First-principles data

In4SnSe8 (R3m) by r2SCAN+rVV10 → first moment of the normalized phonon density of states 131 cm^-1, Debye characteristic temperature from the first moment of the phonon spectrum 250 K, maximum phonon gap 0 cm^-1, ZPE 24.3 meV per atom, specific heat c_v at 298 K 0.258 kJ/(kg K)
TaW (Imma) by r2SCAN → tantalum phonon band centre 149 cm^-1, tungsten phonon band centre 154 cm^-1
RuSeS (P213) by r2SCAN → ruthenium phonon band centre 212 cm^-1, selenium phonon band centre 215 cm^-1, sulfur phonon band centre 331 cm^-1
FeCrIrO6 (P-31c) by r2SCAN+U → first moment of the normalized phonon density of states 379 cm^-1, Debye characteristic temperature from the first moment of the phonon spectrum 727 K, maximum phonon gap 36 cm^-1, ZPE 70.5 meV per atom, specific heat c_v at 298 K 0.422 kJ/(kg K)
GaRuF6 (R-3) by r2SCAN → gallium phonon band centre 253 cm^-1, ruthenium phonon band centre 253 cm^-1, fluorine phonon band centre 327 cm^-1
Bi2MgTiO6 (R3) by r2SCAN → bismuth phonon band centre 96 cm^-1, magnesium phonon band centre 326 cm^-1, titanium phonon band centre 316 cm^-1, oxygen phonon band centre 391 cm^-1
WRu3 (P-6m2) by r2SCAN → tungsten phonon band centre 135 cm^-1, ruthenium phonon band centre 179 cm^-1
PdSnF6 (R-3) by r2SCAN → palladium phonon band centre 161 cm^-1, tin phonon band centre 218 cm^-1, fluorine phonon band centre 301 cm^-1
Mn2IrS4 (P4122) by r2SCAN → manganese phonon band centre 176 cm^-1, iridium phonon band centre 143 cm^-1, sulfur phonon band centre 276 cm^-1
fluorite-type lead(II) fluoride by r2SCAN → lead phonon band centre 77 cm^-1, fluorine phonon band centre 187 cm^-1
Y2CSe (R3m) by r2SCAN → yttrium phonon band centre 161 cm^-1, carbon phonon band centre 397 cm^-1, selenium phonon band centre 146 cm^-1
Rb3K2AuBi2 (R-3m) by r2SCAN+rVV10 → rubidium phonon band centre 59 cm^-1, potassium phonon band centre 104 cm^-1, gold phonon band centre 63 cm^-1, bismuth phonon band centre 61 cm^-1
cementite-type Cr3C by r2SCAN → chromium phonon band centre 257 cm^-1, carbon phonon band centre 525 cm^-1
ZrMn6Sn6 (P6/mmm) by r2SCAN → zirconium phonon band centre 122 cm^-1, manganese phonon band centre 169 cm^-1, tin phonon band centre 115 cm^-1
CoGaRhO4 (P4122) by r2SCAN+U → cobalt phonon band centre 208 cm^-1, gallium phonon band centre 235 cm^-1, rhodium phonon band centre 267 cm^-1, oxygen phonon band centre 490 cm^-1
Ba3Sn2S7 (P21/c) by r2SCAN+rVV10 → barium phonon band centre 80 cm^-1, tin phonon band centre 148 cm^-1, sulfur phonon band centre 212 cm^-1
magnesium thioaluminate (MgAl2S4) (R-3m) by r2SCAN+rVV10 → magnesium phonon band centre 251 cm^-1, aluminum phonon band centre 322 cm^-1, sulfur phonon band centre 257 cm^-1
NiVO4 (C2/m) by r2SCAN+U → nickel phonon band centre 288 cm^-1, vanadium phonon band centre 360 cm^-1, oxygen phonon band centre 442 cm^-1
Cu2CdSiSe4 (I-42m) by r2SCAN → copper phonon band centre 115 cm^-1, cadmium phonon band centre 95 cm^-1, silicon phonon band centre 348 cm^-1, selenium phonon band centre 159 cm^-1
TmAgTe2 (P-3m1) by r2SCAN+rVV10 → silver phonon band centre 57 cm^-1, thulium phonon band centre 93 cm^-1, tellurium phonon band centre 104 cm^-1
BaSrMnS3 (Pnma) by r2SCAN+rVV10 → barium phonon band centre 97 cm^-1, strontium phonon band centre 108 cm^-1, manganese phonon band centre 171 cm^-1, sulfur phonon band centre 210 cm^-1
LiMn(CO3)2 (P-1) by r2SCAN+U → lithium phonon band centre 283 cm^-1, manganese phonon band centre 268 cm^-1, carbon phonon band centre 1004 cm^-1, oxygen phonon band centre 535 cm^-1
Cs3As2Cl9 (P-3m1) by r2SCAN+rVV10 → cesium phonon band centre 54 cm^-1, arsenic phonon band centre 158 cm^-1, chlorine phonon band centre 142 cm^-1
Tb7MnBr12 (R-3) by r2SCAN+rVV10 → terbium phonon band centre 105 cm^-1, manganese phonon band centre 201 cm^-1, bromine phonon band centre 102 cm^-1
CaCuF4 (I4/mcm) by r2SCAN → calcium phonon band centre 231 cm^-1, copper phonon band centre 216 cm^-1, fluorine phonon band centre 291 cm^-1
C2H5CdN3O5S (P-1) by r2SCAN+rVV10 → cadmium phonon band centre 120 cm^-1, carbon phonon band centre 892 cm^-1, oxygen phonon band centre 469 cm^-1, nitrogen phonon band centre 750 cm^-1, hydrogen phonon band centre 1679 cm^-1, sulfur phonon band centre 673 cm^-1
A-type yttria (P-3m1) by r2SCAN → yttrium phonon band centre 193 cm^-1, oxygen phonon band centre 397 cm^-1
Zn2PdO4 (P4122) by r2SCAN → zinc phonon band centre 181 cm^-1, palladium phonon band centre 272 cm^-1, oxygen phonon band centre 463 cm^-1
MnFeSe2 (P-4m2) by r2SCAN+rVV10 → manganese phonon band centre 186 cm^-1, iron phonon band centre 176 cm^-1, selenium phonon band centre 146 cm^-1
RhBO3 (R-3c) by r2SCAN → rhodium phonon band centre 262 cm^-1, boron phonon band centre 893 cm^-1, oxygen phonon band centre 574 cm^-1
Sr2Cu(BO3)2 (C2/m) by r2SCAN → strontium phonon band centre 137 cm^-1, copper phonon band centre 218 cm^-1, boron phonon band centre 892 cm^-1, oxygen phonon band centre 470 cm^-1
CsAgCl2 (P4/nmm) by r2SCAN+rVV10 → cesium phonon band centre 53 cm^-1, silver phonon band centre 74 cm^-1, chlorine phonon band centre 134 cm^-1